DFT results

1. Li5Ni4GaTi2O12 [C2]: DFT (r2SCAN) shear elastic modulus 98 GPa, Young's modulus 243 GPa
2. La12Cu6O25 (lanthanum copper oxide) [C2]: r2SCAN+U net spin moment 0.00 Bohr magnetons per atom
3. NaPt2Be2 intermetallic [I4/mmm]: DFT (r2SCAN) ρ(300 K) for 8 nm × 8 nm wire from r2SCAN 37.1 μΩ-cm
4. Ge2Na6PdS8 [P-1]: rev-vdW-DF2 net spin moment 0.00 Bohr magnetons per atom
5. La3NiRh2P3 (lanthanum nickel rhodium phosphide) [P6_3/mmc]: DFT (r2SCAN) shear elastic modulus 41 GPa, Young's modulus 110 GPa
6. NbGaSi (niobium gallium silicide) [Fdd2]: r2SCAN+D4 cell volume per atom 15.4 A^3/atom
7. CoMn3N4 [C2/m], (100) surface: DFT (r2SCAN) surface energy 2.20 J/m^2
8. InAl11O17 [P63/mmc]: Boltzmann equation in r2SCAN coherence fraction κ_C/(κ_P + κ_C) at 300 K from r2SCAN BTE calculations 14.43 %, mean fractional phonon linewidth at T = 300 K from r²SCAN Boltzmann transport calculations 1.81 %
9. LuO2SY [P3m1]: DFT (r2SCAN) shear elastic modulus 73 GPa, Young's modulus 185 GPa
10. GdAu3O6 (gadolinium gold oxide) [P-3]: hybrid DFT (HSE06) (remark: the magnetic order is undecided) largest site-resolved magnetic moment 6.90 μ_B, saturation magnetisation μ_0M_s 0.60 T, energy of the lowest non-ferromagnetic order relative to the ferromagnetic state 0.0 meV per magnetic atom
11. InGa2Se4 (indium gallium selenide) [Imm2]: r2SCAN+rVV10 enthalpy of formation -0.64 eV/atom
12. Cr2TcO6 (chromium technetium oxide) [P4_2/mnm]: r2SCAN+U incompressibility 233 GPa
13. Ba2F9NTi2 [P-1]: r2SCANh electronic contribution to the dielectric constant 2.77, lowest zone-center optical phonon frequency -48 1/cm, ω_max(Γ) with LO–TO splitting 1102 1/cm
14. β-GaLiO2: DFT (r2SCAN) optical dielectric constant entering the Fröhlich polaron model 3.11, static relative permittivity ε_s entering the polaron model 6.6
15. ScTi3Mo2C6 (scandium titanium molybdenum carbide) [R-3m]: DFT (r2SCAN) net spin moment 0.00 Bohr magnetons per atom
16. MnRhZr2Te2 (manganese rhodium zirconium telluride) [P-4m2]: DFT (r2SCAN) r2SCAN electronic dielectric constant 19.66